PdLaGeSi2 [I4mm, tetragonal] by r2SCAN -> crystallographic density D_x 6.51 g cm⁻³, E_hull (compound itself excluded from the hull) 37 meV atom⁻¹, cohesion energy 4.95 eV/atom, density of states at the Fermi level 0.22 per eV per atom
calcium nitride fluoride (Ca2NF) [I4_1/amd, tetragonal] by r²SCAN+rVV10 -> crystallographic density D_x 3.12 g cm⁻³, E_hull (compound itself excluded from the hull) -81 meV atom⁻¹, cohesion energy 4.85 eV/atom
Zn4Cu [P-3m1, trigonal] by r2SCAN -> crystallographic density D_x 8.05 g cm⁻³, E_hull (compound itself excluded from the hull) 50 meV atom⁻¹, cohesion energy 1.98 eV/atom, density of states at the Fermi level 0.19 per eV per atom
NbSrB4 [P6/mmm, hexagonal] by PBE -> crystallographic density D_x 5.52 g cm⁻³, E_hull (compound itself excluded from the hull) 155 meV atom⁻¹, cohesion energy 5.99 eV/atom, density of states at the Fermi level 0.31 per eV per atom
AuPtBa [P6_3/mmc, hexagonal] by r²SCAN+rVV10 -> crystallographic density D_x 11.05 g cm⁻³, E_hull (compound itself excluded from the hull) 115 meV atom⁻¹, cohesion energy 4.76 eV/atom, density of states at the Fermi level 0.37 per eV per atom
Ga2BeBr4 [P2_12_12_1, orthorhombic] by r²SCAN+rVV10 -> crystallographic density D_x 4.11 g cm⁻³, cohesion energy 3.04 eV/atom
CaIn2S4 [P-3m1] by r²SCAN+rVV10 -> crystallographic density D_x 3.70 g cm⁻³, E_hull (compound itself excluded from the hull) 50 meV atom⁻¹, cohesion energy 4.04 eV/atom [experimental value: CaIn2S4 (spinel, Fd-3m): density 4.198 g/cm³ (X-ray density)]
Sn3PtBa [I4mm, tetragonal] by r2SCAN -> crystallographic density D_x 8.42 g cm⁻³, E_hull (compound itself excluded from the hull) -64 meV atom⁻¹, cohesion energy 4.23 eV/atom, density of states at the Fermi level 0.34 per eV per atom
ordered BaZr0.5Ti0.5O3 [Fm-3m, cubic] by r²SCAN+rVV10 -> crystallographic density D_x 6.21 g cm⁻³, E_hull (compound itself excluded from the hull) -2 meV atom⁻¹, cohesion energy 6.82 eV/atom
lanthanum hafnate pyrochlore by r²SCAN+rVV10 -> crystallographic density D_x 8.00 g cm⁻³, E_hull (compound itself excluded from the hull) -72 meV atom⁻¹, cohesion energy 7.70 eV/atom [experimental value: density 7.84 g/cm³ (pyrochlore)]
NbSe2Cl2 [C2/m, monoclinic] by r²SCAN+rVV10 -> crystallographic density D_x 4.57 g cm⁻³, E_hull (compound itself excluded from the hull) -8 meV atom⁻¹, cohesion energy 4.12 eV/atom
AuNi4Gd [F-43m, cubic] by r2SCAN -> crystallographic density D_x 11.64 g cm⁻³, E_hull (compound itself excluded from the hull) 36 meV atom⁻¹, cohesion energy 4.66 eV/atom, density of states at the Fermi level 0.79 per eV per atom
LiY2Os [Fm-3m] by r²SCAN+rVV10 -> crystallographic density D_x 7.55 g cm⁻³, E_hull (compound itself excluded from the hull) -2 meV atom⁻¹, cohesion energy 4.90 eV/atom, density of states at the Fermi level 0.64 per eV per atom
ZrHoN2 [R-3m, rhombohedral] by r2SCAN -> crystallographic density D_x 9.08 g cm⁻³, E_hull (compound itself excluded from the hull) -9 meV atom⁻¹, density of states at the Fermi level 0.23 per eV per atom
Al2Ga2Pt3 [R-3m, rhombohedral] by r2SCAN -> crystallographic density D_x 11.79 g cm⁻³, cohesion energy 5.08 eV/atom, density of states at the Fermi level 0.362 per eV per atom
La8In2N5 [Cmmm] by PBE -> crystallographic density D_x 6.69 g cm⁻³, E_hull (compound itself excluded from the hull) 67 meV atom⁻¹, cohesion energy 5.31 eV/atom, density of states at the Fermi level 0.43 per eV per atom